First-principles data

SnCu2Zr(10-10) surface in #194, slab thickness = 3.7 Å by DFT-PBEsol -> electron work function 3.82 eV
Au6PdMg2(010) surface in #12, slab thickness = 3.9 Å by DFT-HSE06 -> electron work function 4.62 eV
Rh4MnHf5(110) surface in #123, slab thickness = 6.8 Å by DFT-HSE06 (remark: doubtful) -> electron work function 4.09 eV
Sb4SeTe5 in Imm2, (100) surface, 6.5 Å film by WC -> electron work function 4.60 eV
Sc2Y3, (001) thin film, thickness ≈ 8 Å, indexed as {11-21} in the underlying hexagonal cell, La substituted for the outermost Sc by DFT-HSE06 -> electron work function 2.79 eV
Al2Ta3(100) surface in #127, slab thickness = 13.8 Å by MGGAC -> electron work function 4.44 eV
AlAg2Pd2(110) surface in #139, slab thickness = 8.2 Å by MS0 -> electron work function 4.49 eV
Ni5V, (110) thin film, ~9 Å thick ({311} of the parent cubic lattice), outermost Ni replaced by Pd by DFT-PBEsol -> electron work function 4.84 eV
CuSrGe(11-20) surface in #187, slab thickness = 6.2 Å by DFT-r2SCAN -> electron work function 3.12 eV
LaIn3Bi2 in C2/c, (001) surface, 18.4 Å film by DFT-HSE06 -> electron work function 3.91 eV
Zn2Mg2Sr(100) surface in #139, slab thickness = 6.6 Å by DFT-PBEsol -> electron work function 3.25 eV
Au7Pd5(100) surface in #12, slab thickness = 6.4 Å by DFT-PBEsol -> electron work function 5.29 eV
IrFeCaP2(100) surface in #119, slab thickness = 5.8 Å by DFT-PBEsol (remark: doubtful: the cells may differ in a second way, such as a distortion that only some of them made, so their differences needn't come from the stated change) -> electron work function 4.15 eV
IrIn in C2/m, (100) surface, 6.5 Å film by DFT-PBEsol (remark: doubtful: the cells may differ in a second way, such as a distortion that only some of them made, so their differences needn't come from the stated change) -> electron work function 4.12 eV
Al2Ru(101) surface in #139, slab thickness = 14.6 Å by DFT-HSE06 (remark: doubtful: the k-mesh, or the interpolation on it, may be too coarse) -> electron work function 4.29 eV
Nb4VIr5 in P4/mmm, (110) surface, 4.0 Å film by r2SCAN+SOC -> electron work function 4.43 eV
HfMoN2 in P-6m2, (11-20) surface, 4.4 Å film by DFT-PBEsol -> electron work function 3.97 eV
Ni5GeAs2 in Immm, (001) surface, 11.2 Å film by DFT-PBEsol -> electron work function 4.96 eV
FeCa3N3(001) surface in #63, slab thickness = 5.0 Å by DFT-PBEsol -> electron work function 2.74 eV
La2AsSb(110) surface in #123, slab thickness = 18.9 Å by DFT-r2SCAN -> electron work function 3.96 eV
TiNb2Se6, two-dimensional (2D) nanosheet by DFT-PBEsol -> electron work function 5.04 eV
Au2MgSrGe2(11-20) surface in #164, slab thickness = 6.6 Å by DFT-r2SCAN -> electron work function 3.56 eV
Ba2As in Fm-3m, (110) surface, 16.4 Å film by DFT-PBEsol -> electron work function 2.39 eV
SnTiZr(10-10) surface in #189, slab thickness = 19.3 Å by DFT-HSE06 -> electron work function 3.74 eV
RuRhTe4 in P21/c, (010) surface, 12.8 Å film by DFT-r2SCAN -> electron work function 4.54 eV
Ir2Ni, (001) film, about 12 Å thick ({110} on the underlying cubic axes), with Cu for the outermost Ir by DFT-r2SCAN -> electron work function 4.38 eV
Al in Fm-3m, (001) surface, 10.0 Å film by DFT-r2SCAN -> electron work function 4.37 eV [measured: work function 4.41 eV (fcc, (001) face)]
YCa8(001) surface in #139, slab thickness = 8.2 Å by DFT (LDA) -> electron work function 2.55 eV
Mn2La2O3Se2(100) surface in #139, slab thickness = 6.0 Å by DFT-r2SCAN (remark: not the ground state) -> electron work function 2.89 eV
PdTeSe(010) surface in #11, slab thickness = 5.9 Å by HLE17 -> electron work function 6.16 eV
Pt5Rh6Ta(010) surface in #65, slab thickness = 11.6 Å by DFT-r2SCAN -> electron work function 5.16 eV
A15 Mo(001) surface, slab thickness = 10.6 Å by r2SCAN+SOC -> electron work function 4.11 eV [measured: Mo (bcc, Im-3m): work function 4.53 eV (single crystal, (001) face)]